First-principles data

## LaCo₂Zn₂ [C2/m]
r²SCAN results
lanthanum electric field gradient (Vzz): -8.54 ×10²¹ V/m²
EFG asymmetry parameter η at the La site: 0.90
La quadrupolar coupling magnitude: 42.6 MHz
highest La NQR frequency: 8.33 MHz
cobalt electric field gradient (Vzz): -4.94 ×10²¹ V/m²
EFG asymmetry parameter η at the Co site: 0.36

## KAgSO₄ [P31c]
r²SCAN results
sulfur electric field gradient (Vzz): -0.53 ×10²¹ V/m²
EFG asymmetry parameter η at the S site: 0.00
S quadrupolar coupling magnitude: 0.891 MHz
highest S NQR frequency: 0.445 MHz

## Y₂Ni₄PdGa₃ [P-4m2]
r²SCAN results
yttrium electric field gradient (Vzz): 3.01 ×10²¹ V/m²
EFG asymmetry parameter η at the Y site: 0.38
palladium electric field gradient (Vzz): -2.29 ×10²¹ V/m²
EFG asymmetry parameter η at the Pd site: 0.00
Pd quadrupolar coupling magnitude: 36.6 MHz
highest Pd NQR frequency: 11.0 MHz

## Ba(O₂)₃ [Pbca]
r²SCAN results
barium electric field gradient (Vzz): 6.59 ×10²¹ V/m²
EFG asymmetry parameter η at the Ba site: 0.21
Ba quadrupolar coupling magnitude: 37.6 MHz
highest Ba NQR frequency: 18.9 MHz

## Pr5Ru3Al2 [I213]
r²SCAN results
ruthenium electric field gradient (Vzz): -14.4 ×10²¹ V/m²
EFG asymmetry parameter η at the Ru site: 0.90
Ru quadrupolar coupling magnitude: 160 MHz
highest Ru NQR frequency: 42.9 MHz
aluminum electric field gradient (Vzz): 2.93 ×10²¹ V/m²
EFG asymmetry parameter η at the Al site: 0.00

## Sc₄C₂SbSe [P-6m2]
r²SCAN results
selenium electric field gradient (Vzz): 6.44 ×10²¹ V/m²
EFG asymmetry parameter η at the Se site: 0.00

## Ca₃Y₉Al₁₈CrSiO₄₈ [P1]
r2SCAN+U results
chromium electric field gradient (Vzz): -8.96 ×10²¹ V/m²
EFG asymmetry parameter η at the Cr site: 0.33
Cr quadrupolar coupling magnitude: 32.5 MHz
highest Cr NQR frequency: 16.5 MHz
silicon electric field gradient (Vzz): 1.34 ×10²¹ V/m²
EFG asymmetry parameter η at the Si site: 0.96

## SrTiPt₂Al [I-4m2]
r²SCAN results
strontium electric field gradient (Vzz): 5.81 ×10²¹ V/m²
EFG asymmetry parameter η at the Sr site: 0.00
Sr quadrupolar coupling magnitude: 42.8 MHz
highest Sr NQR frequency: 7.14 MHz
titanium electric field gradient (Vzz): 1.87 ×10²¹ V/m²
EFG asymmetry parameter η at the Ti site: 0.00

## La₂Ag₃InAl₄ [P-4m2]
r²SCAN results
lanthanum electric field gradient (Vzz): 6.78 ×10²¹ V/m²
EFG asymmetry parameter η at the La site: 0.46
La quadrupolar coupling magnitude: 33.8 MHz
highest La NQR frequency: 7.08 MHz
indium electric field gradient (Vzz): -9.40 ×10²¹ V/m²
EFG asymmetry parameter η at the In site: 0.00

## K₃InSb₂ [Ibam]
r2SCAN+rVV10 results
indium electric field gradient (Vzz): 1.16 ×10²¹ V/m²
EFG asymmetry parameter η at the In site: 0.38
In quadrupolar coupling magnitude: 21.7 MHz
highest In NQR frequency: 3.58 MHz
antimony electric field gradient (Vzz): -25.4 ×10²¹ V/m²
EFG asymmetry parameter η at the Sb site: 0.14

## C₁₆H₁₄BrNO₄ [P2₁]
r2SCAN+rVV10 results
nitrogen electric field gradient (Vzz): -10.7 ×10²¹ V/m²
EFG asymmetry parameter η at the N site: 0.07
N quadrupolar coupling magnitude: 5.30 MHz
highest N NQR frequency: 4.07 MHz
bromine electric field gradient (Vzz): 74.3 ×10²¹ V/m²
EFG asymmetry parameter η at the Br site: 0.09

## Sr₃OS₂ [P-3m1]
r²SCAN results
oxygen electric field gradient (Vzz): -1.42 ×10²¹ V/m²
EFG asymmetry parameter η at the O site: 0.00
O quadrupolar coupling magnitude: 0.876 MHz
highest O NQR frequency: 0.263 MHz
sulfur electric field gradient (Vzz): 1.57 ×10²¹ V/m²
EFG asymmetry parameter η at the S site: 0.00

## Cs₂RbInP₂ [Ibam]
r2SCAN+rVV10 results
cesium electric field gradient (Vzz): -10.6 ×10²¹ V/m²
EFG asymmetry parameter η at the Cs site: 0.72
Cs quadrupolar coupling magnitude: 0.877 MHz
highest Cs NQR frequency: 0.178 MHz
rubidium electric field gradient (Vzz): -9.43 ×10²¹ V/m²
EFG asymmetry parameter η at the Rb site: 0.26

## MgHfZr₂ [P4/mmm]
r²SCAN results
magnesium electric field gradient (Vzz): -1.09 ×10²¹ V/m²
EFG asymmetry parameter η at the Mg site: 0.00
Mg quadrupolar coupling magnitude: 5.25 MHz
highest Mg NQR frequency: 1.57 MHz
hafnium electric field gradient (Vzz): 1.65 ×10²¹ V/m²
EFG asymmetry parameter η at the Hf site: 0.00

## FeNiP [P-62m]
r²SCAN results
iron electric field gradient (Vzz): -4.99 ×10²¹ V/m²
EFG asymmetry parameter η at the Fe site: 0.50
nickel electric field gradient (Vzz): -0.83 ×10²¹ V/m²
EFG asymmetry parameter η at the Ni site: 0.23
Ni quadrupolar coupling magnitude: 3.26 MHz
highest Ni NQR frequency: 1.65 MHz

## HfFeP [Pnma]
r²SCAN results
phosphorus electric field gradient (Vzz): 2.60 ×10²¹ V/m²
EFG asymmetry parameter η at the P site: 0.18